* ordered MoS1.5Se0.5 (P21/m): rVV10 (remark: doubtful: it includes the strain energy of another functional's geometry) energy relative to the Pmm2 order -0.630 meV/atom